Computed values

formula	space group	functional	calculated least direct gap [eV]	calculated band gap with spin-orbit coupling [eV]
C12H24N2O2	P21/c	HSE06 hybrid DFT	6.38	6.29